DFT results

RPA@r2SCAN gives AuAg in R-3m a formation energy per atom of -0.04 eV atom⁻¹. When Ag0.5Au0.5 (alloy, Fm-3m) is measured, the formation enthalpy is -0.95 kcal/mol (solid solution).
HSE06 gives Zr4SiGe in P4/mbm (2 + 2 superlattice) a computed electronic band gap of 0.00 eV.
HSE06 predicts that IrPtSi2 in Pmc2_1 (1 + 1 superlattice) has a computed electronic band gap of 0.00 eV.
MACE-MPA-0 (machine-learned potential) gives CoNiAu2Cu2In2 in P-4m2 (1 + 1 superlattice) (remark: not the ground state; doubtful: it relaxed to a cell whose proportions differ from the given one's by over 8%) a formation energy per atom of 0.00 eV atom⁻¹.
AM05 gives TiTaV2Ge2 in P4mm a computed electronic band gap of 0.00 eV.
PET-MAD-S 1.6 (machine-learned potential) predicts that CaMgNbN3 in C2 has a V/N of 14.0 Å^3/atom.
HSE06+D3 gives a sheet of Sc2Se3 (two layers, parallel, Se over Se) a computed minimum direct energy gap of 2.861 eV and an adhesion energy between the two layers of 0.174 J/m².
GGA-PBEsol predicts that NpGa2 in P6/mmm has a lattice constant a of 4.729 Å, a cell parameter along the c axis of 2.770 Å, a ρ_calc of 11.65 g/cm^3, a mean NN distance of 2.744 Å and a mean separation ⟨d⟩ between gallium and its 11 closest neighbors of 2.918 Å.